Computed values

At the r²SCAN level, Ti impurity at the hcp Ru (11-24)[1-100] symmetric tilt GB (1.55 solute atoms per nm²) (remark: this method missed its lab check) shows a segregation energy from its most stable site in bulk Ru (negative if bound) (most stable site) of -0.37 eV.